Formula & Space group & Theory & Result \\
\hline
PtCo2NiB4 & Pm & DFT (PBEsol) & V/N 8.4 Å^3/atom \\
Zn₅S₃Se₂ & I4̄m2 & DFT (PBEsol) & direction-averaged hole mass mh (harmonic mean) 0.321 m_e \\